Calculated properties

CoPaB4 (Cmmm) / DFT-PBE / mass per unit volume: 9.44 g/cm3 / decomposition energy ΔEd (compound minus competing phases): -7 meV/atom / cohesive energy: 6.75 eV/atom / total density of states (TDOS) at EF: 0.64 per eV per atom
Ce2N2Te (I4/mmm) / r²SCAN+rVV10 / mass per unit volume: 7.19 g/cm3 / decomposition energy ΔEd (compound minus competing phases): -178 meV/atom / cohesive energy: 5.98 eV/atom
1T-tantalum disulfide / rev-vdW-DF2 / mass per unit volume: 7.08 g/cm3 / total density of states (TDOS) at EF: 0.504 per eV per atom; vs experiment: density = 7.16 g/cm³ (1s, x-ray)
NiTiSb (F-43m) / r²SCAN+rVV10 / mass per unit volume: 7.42 g/cm3 / cohesive energy: 4.77 eV/atom / total density of states (TDOS) at EF: 0.92 per eV per atom
InPt2La2 (P4/mbm) / DFT-r2SCAN / mass per unit volume: 10.49 g/cm3 / cohesive energy: 5.49 eV/atom / total density of states (TDOS) at EF: 0.607 per eV per atom
calcium magnesium metasilicate (P-1) / DFT-r2SCAN / mass per unit volume: 2.98 g/cm3 / cohesive energy: 6.18 eV/atom; vs experiment: CaMgSi2O6 (diopside, C2/c): density = 3.275 g/cm³ (single crystal, at 1 atm)
TlCu2ICl2 (P21/m) / r²SCAN+rVV10 / mass per unit volume: 5.98 g/cm3 / decomposition energy ΔEd (compound minus competing phases): -10 meV/atom / cohesive energy: 3.14 eV/atom
CoSn17Se35F (Cm) / r²SCAN+rVV10 / mass per unit volume: 5.78 g/cm3 / decomposition energy ΔEd (compound minus competing phases): 18 meV/atom / cohesive energy: 3.43 eV/atom
KP4N7 (Pmn21) / DFT-r2SCAN / mass per unit volume: 3.08 g/cm3 / decomposition energy ΔEd (compound minus competing phases): -30 meV/atom / cohesive energy: 4.64 eV/atom
Sr3BN3 (P63/m) / DFT-r2SCAN / mass per unit volume: 4.37 g/cm3 / decomposition energy ΔEd (compound minus competing phases): 133 meV/atom / cohesive energy: 4.68 eV/atom
Ra3SbN (Pm-3m) / r²SCAN+rVV10 / mass per unit volume: 7.46 g/cm3 / decomposition energy ΔEd (compound minus competing phases): 93 meV/atom / cohesive energy: 3.36 eV/atom / total density of states (TDOS) at EF: 0.09 per eV per atom
BiBaO2Br (P4/nmm) / r²SCAN+rVV10 / mass per unit volume: 7.15 g/cm3 / decomposition energy ΔEd (compound minus competing phases): 149 meV/atom / cohesive energy: 4.43 eV/atom
Bi2CsF7 (P21), no spin / DFT-r2SCAN / mass per unit volume: 6.09 g/cm3 / cohesive energy: 3.80 eV/atom
AcPtP (P-6m2) / DFT-r2SCAN / mass per unit volume: 11.00 g/cm3 / decomposition energy ΔEd (compound minus competing phases): 8 meV/atom / cohesive energy: 5.68 eV/atom / total density of states (TDOS) at EF: 0.34 per eV per atom
Al2Si2O9H4 (P1) / r²SCAN+rVV10 / mass per unit volume: 2.65 g/cm3 / decomposition energy ΔEd (compound minus competing phases): 10 meV/atom / cohesive energy: 5.53 eV/atom; vs experiment: density = 2.6 g/cm³ (kaolinite, 298 K)
GaCu5 (C2/m) / DFT-r2SCAN / mass per unit volume: 9.01 g/cm3 / decomposition energy ΔEd (compound minus competing phases): 6 meV/atom / cohesive energy: 3.78 eV/atom / total density of states (TDOS) at EF: 0.29 per eV per atom
PbNi2Nd4Sb3 (Pmm2) / DFT-r2SCAN / mass per unit volume: 7.77 g/cm3 / decomposition energy ΔEd (compound minus competing phases): 44 meV/atom / total density of states (TDOS) at EF: 0.40 per eV per atom
B2 TlLa / DFT-PBE / mass per unit volume: 8.95 g/cm3 / decomposition energy ΔEd (compound minus competing phases): -36 meV/atom / cohesive energy: 3.54 eV/atom / total density of states (TDOS) at EF: 0.87 per eV per atom
IrRhB2 (P-6m2) / DFT-PBE / mass per unit volume: 12.60 g/cm3 / cohesive energy: 6.69 eV/atom / total density of states (TDOS) at EF: 0.14 per eV per atom
ScBiGeTe4 (P21/m) / DFT-r2SCAN / mass per unit volume: 5.85 g/cm3 / decomposition energy ΔEd (compound minus competing phases): 47 meV/atom / cohesive energy: 3.34 eV/atom
CsAlTe2 (C2/c) / r²SCAN+rVV10 / mass per unit volume: 4.29 g/cm3 / decomposition energy ΔEd (compound minus competing phases): -94 meV/atom / cohesive energy: 3.37 eV/atom
HgThAs2O8 (I-4m2) / r²SCAN+rVV10 / mass per unit volume: 7.05 g/cm3 / decomposition energy ΔEd (compound minus competing phases): -4 meV/atom / cohesive energy: 4.97 eV/atom
Cu4Pt4La3 (Immm) / DFT-r2SCAN / mass per unit volume: 11.26 g/cm3 / decomposition energy ΔEd (compound minus competing phases): 58 meV/atom / cohesive energy: 5.30 eV/atom / total density of states (TDOS) at EF: 0.37 per eV per atom
Rh2Sm (Fd-3m) / DFT-r2SCAN / mass per unit volume: 10.96 g/cm3 / decomposition energy ΔEd (compound minus competing phases): -104 meV/atom / total density of states (TDOS) at EF: 0.45 per eV per atom